Computed values

We ran r²SCAN+rVV10 with independent particles and HSE06's gap, at long wavelengths on MgBe2Cl6 [C2] (gap: HSE06, wavelength: 589, thickness: 500) and found that its long-wavelength refractive index (IPA) is 1.68 and its IPA birefringence Δn(0) in the static limit is 0.007.
When Li2GaAlO4 [P21] is calculated with r²SCAN+rVV10, the ρ_calc is 3.53 g/cm^3, the signed distance to the hull of all other phases (positive above) is 13 meV per atom and the cohesive energy Ec is 5.30 eV atom⁻¹.
We ran DFT-r2SCAN on Rh4Sn7 [I4mm] and found that its signed spin polarisation of the current (majority +, minority −) is 0.0 %, its smallest principal value of the plasma frequency tensor is 3.31 eV, its largest plasma energy ħω_p along any direction is 4.60 eV, its product of bulk resistivity and electron mean free path is 18.7 10⁻¹⁶ Ω m², its (ρλ)_min (best transport axis) is 13.5 10⁻¹⁶ Ω m² and its (ρλ)_max (worst axis) is 23.2 10⁻¹⁶ Ω m².
We ran DFT-r2SCAN on ScAu2Al [Fm-3m] and found that its heat of formation is -0.73 eV atom⁻¹.